Within RPBE//rev-vdW-DF2, the reaction Ir(cod)(Cp)* + O* → Ir(Cp)* + cyclo[CH(O)CH2CH2CHCHCH2CH2CH]* on Ir(100) (cod: 1,5-cyclooctadiene) (remark: the path may rise further; only an estimate, as no saddle converged) is found to have an activation energy relative to the separately adsorbed reactants of 2.40 eV.